Simulation summary

1. YInZn2Si2N6 in #1: DFT (PBE) electron effective mass 0.27 electron masses